First-principles data

Sn3S2Se4 [Cm], nanosheet, 1L nanosheet / PBE+D3(BJ) (remark: doubtful) / electron affinity (EA): 5.29 eV
Ge2SSe [Pmc21], sheet, 4 layers / rev-vdW-DF2 (remark: doubtful) / electron affinity (EA): 3.70 eV
HfTiO4(010) surface [P21212], t_film = 10.1 Å / HSE06 hybrid DFT / electron affinity (EA): 3.39 eV
NaCuSe [P4/nmm], (100) surface, 4.0 Å film / r2SCAN meta-GGA / electron affinity (EA): 2.36 eV
ZrTiO4(100) surface [C2/m], t_film = 18.2 Å / DFT-LDA / electron affinity (EA): 4.71 eV
CsYHgSe3(110) surface [Cmcm], t_film = 12.2 Å / rev-vdW-DF2 / electron affinity (EA): 3.30 eV
CdHgBe2S4(11-20) surface [P3m1], t_film = 9.3 Å / DFT (PBEsol) / electron affinity (EA): 4.05 eV
ScCuTe2(11-20) surface [P3m1], t_film = 6.4 Å / DFT (PBE) / electron affinity (EA): 4.38 eV
zinc-blende AlAs [F-43m], (110) surface, 4.1 Å film / r2SCAN meta-GGA / electron affinity (EA): 3.59 eV; vs measured: AlAs (zincblende, F-43m): electron affinity = 3.5 eV (298 K)
ZrSSe [P3m1], nanosheet, 2 monolayers / HSE06@PBE (remark: doubtful) / electron affinity (EA): 4.76 eV
SnSiO4(100) surface [Pmn21], t_film = 6.0 Å / DFT (PBE) / electron affinity (EA): 6.21 eV
SO6I2 [C2/c], nanosheet, 2 monolayers / DFT (PBEsol) / electron affinity (EA): 5.35 eV